Crystal; Case; Functional; Result
gaseous Mg(O2CH); name: (formato)magnesium; ωB97M-V//ωB97X-D3(BJ); "weight of Mg-centered 3s orbitals in the relaxed anion's excess-electron orbital 79 %; weight of O-centered 2p orbitals in the relaxed anion's excess-electron orbital 6 %; proportion of the added electron's orbital lying outside the occupied shells of the free atoms at the optimized anion geometry 12 %; root-mean-square orbital radius r_rms of the excess electron (relaxed anion) 2.3 Å"
gaseous MgCl; name: magnesium monochloride; ωB97M-V//ωB97X-D3(BJ); "weight of Mg-centered 3s orbitals in the relaxed anion's excess-electron orbital 80 %; weight of Cl-centered 3p orbitals in the relaxed anion's excess-electron orbital 9 %; proportion of the added electron's orbital lying outside the occupied shells of the free atoms at the optimized anion geometry 9 %; root-mean-square orbital radius r_rms of the excess electron (relaxed anion) 2.3 Å"
gaseous Mg(OMe); name: methoxomagnesium; ωB97M-V//ωB97X-D3(BJ); "weight of Mg-centered 3s orbitals in the relaxed anion's excess-electron orbital 82 %; proportion of the added electron's orbital lying outside the occupied shells of the free atoms at the optimized anion geometry 13 %; root-mean-square orbital radius r_rms of the excess electron (relaxed anion) 2.3 Å"
gaseous Mg(iPr)Cl; name: chloro(isopropyl)magnesium; ωB97M-V//ωB97X-D3(BJ); "weight of Mg-centered 3s orbitals in the relaxed anion's excess-electron orbital 51 %; weight of C-centered 2p orbitals in the relaxed anion's excess-electron orbital 10 %; proportion of the added electron's orbital lying outside the occupied shells of the free atoms at the optimized anion geometry 30 %; root-mean-square orbital radius r_rms of the excess electron (relaxed anion) 2.6 Å"
gaseous Mg(NCO)2; name: bis(isocyanato)magnesium; ωB97M-V//ωB97X-D3(BJ); "weight of Mg-centered 3s orbitals in the relaxed anion's excess-electron orbital 64 %; weight of N-centered 2s orbitals in the relaxed anion's excess-electron orbital 6 %; proportion of the added electron's orbital lying outside the occupied shells of the free atoms at the optimized anion geometry 25 %; root-mean-square orbital radius r_rms of the excess electron (relaxed anion) 2.2 Å"
gaseous MgI(OH); name: hydroxoiodomagnesium; ωB97M-V//ωB97X-D3(BJ); "weight of Mg-centered 3s orbitals in the relaxed anion's excess-electron orbital 62 %; weight of I-centered 5p orbitals in the relaxed anion's excess-electron orbital 10 %; proportion of the added electron's orbital lying outside the occupied shells of the free atoms at the optimized anion geometry 23 %; root-mean-square orbital radius r_rms of the excess electron (relaxed anion) 2.4 Å"
gaseous Mg(SMe)2; name: bis(methanethiolato)magnesium; ωB97M-V//ωB97X-D3(BJ); "weight of Mg-centered 3s orbitals in the relaxed anion's excess-electron orbital 54 %; weight of S-centered 3p orbitals in the relaxed anion's excess-electron orbital 15 %; proportion of the added electron's orbital lying outside the occupied shells of the free atoms at the optimized anion geometry 26 %; root-mean-square orbital radius r_rms of the excess electron (relaxed anion) 2.5 Å"